Calculated properties

Our DFT code (r²SCAN, Freysoldt) predicts that 4-fold coordinated vacancy with a neighboring Y atom in HfO2 at a relative chemical potential Δμ(O) of −4.5 eV (remark: Fermi level 2 eV below the conduction edge) has a formation energy of 2.62 eV. VASP (PBEsol, Makov-Payne) predicts that ZrO2 with a vacant 4-coordinated lattice site at Δμ(O) = −1 eV (remark: Fermi level 2 eV below the conduction edge) has a formation energy of 3.40 eV.